According to DFT (PBE), C2SiV (R3m) has an enthalpy of formation of 0.1 eV per atom.

According to DFT (PBEsol), O6Sr2TiZr (P4/mmm) has an enthalpy of formation of -3.3 eV per atom.

According to DFT (PBE), Ge8S3Se5 (C2/m) has an enthalpy of formation of -0.2 eV per atom.

According to DFT-LDA, cubic perovskite CsGeI3 has an enthalpy of formation of -1.3 eV per atom.

According to DFT-LDA, Br3Cl3Cs2Cu2 (Cm) (remark: doubtful: it includes the strain energy of another functional's geometry) has an enthalpy of formation of -1.3 eV per atom.

According to DFT (PBEsol), AlInN3Y (P3m1) has an enthalpy of formation of -0.8 eV per atom.

According to DFT (PBEsol), NbOS (Cmmm) has an enthalpy of formation of -1.7 eV per atom.

According to DFT (PBE), GePd4Si3 (R3) has an enthalpy of formation of -0.3 eV per atom.

According to DFT (PBE), Al2C2NbTi3 (P-3m1) (ordering with P-3m1 symmetry, 17% of pairs unlike) (remark: doubtful: it includes the strain energy of another functional's geometry) has an enthalpy of formation of -0.7 eV per atom.

At the r2SCAN+rVV10 level, AlO4Ta (Cmmm) (remark: doubtful: it includes the strain energy of another functional's geometry) shows an enthalpy of formation of -3.2 eV per atom.

According to MACE-MPA-0 (machine-learned potential), CdMgSe10Sn8 (P3m1) has an enthalpy of formation of -0.4 eV per atom.

At the RPBE level, CdMg2O3 (P3m1) shows an enthalpy of formation of -1.9 eV per atom.

At the RPBE level, AlCTaTi (R3m) (remark: doubtful: it includes the strain energy of another functional's geometry) shows an enthalpy of formation of -0.6 eV per atom.

At the DFT-LDA level, HfPtTe4 (P2/m) (remark: doubtful: it includes the strain energy of another functional's geometry) shows an enthalpy of formation of -0.5 eV per atom.

According to DFT (r2SCAN), C2Pb2Si (R3m) (remark: doubtful: it includes the strain energy of another functional's geometry) has an enthalpy of formation of 1.4 eV per atom.

According to DFT (PBEsol), Al2O6PbZr (P4/mmm) has an enthalpy of formation of -2.6 eV per atom.

At the DFT-LDA level, AgAu (P-6m2) shows an enthalpy of formation of 0.0 eV per atom. When Ag0.5Au0.5 (alloy, Fm-3m) is measured, the formation enthalpy is -0.95 kcal/mol (solid solution).

At the SevenNet-l3i5 (machine-learned potential) level, HfZrTi2O8 (Cm) shows an enthalpy of formation of -3.2 eV per atom.

At the DFT (PBE) level, beta-pyrochlore CsO6W2 shows an enthalpy of formation of -2.2 eV per atom.

According to DFT (PBEsol), rutile HfO2 has an enthalpy of formation of -3.7 eV per atom. Experiment gives HfO2 (phase not stated) a formation enthalpy of -271 kcal/mol (298 K).

According to DFT (PBEsol), IrPt (R-3m) has an enthalpy of formation of 0.1 eV per atom.

According to DFT (PBE), Ga2In2PSb3 (R3m) has an enthalpy of formation of -0.1 eV per atom.

According to DFT (r2SCAN), Ru4Ge3Pb (R3) (remark: doubtful: it includes the strain energy of another functional's geometry) has an enthalpy of formation of 0.0 eV per atom.

At the PET-OMat-S (machine-learned potential) level, Co4Fe2GePb (P4/mmm) shows an enthalpy of formation of 0.1 eV per atom.

According to DFT (r2SCAN), Al4GaHgSe8 (F-43m) (remark: doubtful: it includes the strain energy of another functional's geometry) has an enthalpy of formation of -0.8 eV per atom.

According to DFT (PBE), AlFe3SiY (P63/mmc) has an enthalpy of formation of -0.4 eV per atom.

At the rev-vdW-DF2 level, AuH4Tl (Cmmm) shows an enthalpy of formation of 0.3 eV per atom.

At the DFT (r2SCAN) level, CuHf4LiS8 (F-43m) (remark: doubtful: it includes the strain energy of another functional's geometry) shows an enthalpy of formation of -1.7 eV per atom.

According to DFT (PBE), HfZrSi2O8 (P2) has an enthalpy of formation of -2.9 eV per atom.

At the rev-vdW-DF2 level, SSeSn (P3m1) (ordering with P3m1 symmetry, 20% of pairs unlike) shows an enthalpy of formation of -0.4 eV per atom.

At the PET-MAD-S 1.6 (machine-learned potential) level, BeLiSb (P63/mmc) shows an enthalpy of formation of -0.3 eV per atom.

At the DFT (r2SCAN) level, Ge3O9Sn2Zr (P-3m1) shows an enthalpy of formation of -1.5 eV per atom.